Calculated properties

SrMgSb2 [#129]; DFT-r2SCAN; lowest plasma energy E_p over electric-field directions: 0.21 eV; solar absorptance of a flat surface: 54 %; Q_LSP (−ε′/ε″) at 555 nm: 0.00; reflectivity R(λ = 555 nm): 22 %; daylight transmittance at a film thickness of 10 nm: 68 %; reflectivity difference ΔR between polarisations at λ = 555 nm: 18 points
YCBr [C2/m], wavelength: 633, thickness: 10; DFT-PBE; lowest plasma energy E_p over electric-field directions: 0.18 eV; energy width ΔE of the transparent range above the lowest plasmon resonance: 0.00 eV; reflectivity R(λ = 633 nm): 34 %; Q_LSP (−ε′/ε″) at 633 nm: 0.00; CIELAB lightness: 56; a* value: 16